gallium(III) nitride, Ga-site Tc, charge +1, spin 1/2, about Cs symmetry, nucleus: Tc with 4 N at 1.92 to 2.01 Å, part of the defect and with the most spin | PBEsol on HSE06 geometries (remark: not checked against measurements) | quadrupole coupling eQVzz/h of ⁹⁹Tc: -42.3 MHz
rutile tin dioxide, point defect Tc<sub>Sn</sub>, charge +2, spin 1/2, about D2h symmetry, nucleus: Tc with 6 O at 1.89 to 1.93 Å, part of the defect and with the most spin | r2SCAN on HSE06 geometries (remark: not checked against measurements) | quadrupole coupling eQVzz/h of ⁹⁹Tc: -23.9 MHz